First-principles data

## ordered Hf0.5Ti0.5O2 [#125], initial Pban structure
PBE results
remark: doubtful: it includes the strain energy of another functional's geometry
ΔE (vs. P4/nbm phase): -0.010 meV atom⁻¹

## ordered Zr0.5Ti0.5S2 [#125], initial Pban structure
GFN1-xTB (tight binding) results
ΔE (vs. P4/nbm phase): 0.000 meV atom⁻¹